## the reaction Mo(PF3)6(g) + 6 (CH3)2NNH2(g) → Mo(s) + 12 HCN(g) + 6 PH3(g) + 18 HF(g)
optB88-vdW//rev-vdW-DF2 results
remark: this method missed its lab check, putting depositions too far uphill
ΔG at 300 °C with each gas at 1 bar: 0.03 eV

## reaction 1/2 [RhCl(CO)2]2(g) + 1/2 chd(g) → Rh(s) + 1/2 C6H6(g) + 2 CO(g) + HCl(g), chd: 1,3-cyclohexadiene
optB88-vdW//rev-vdW-DF2 results
remark: this method missed its lab check, putting depositions too far uphill
ΔG at 200 °C with each gas at 1 bar: -0.26 eV
ΔG at 300 °C with each gas at 1 bar: -0.59 eV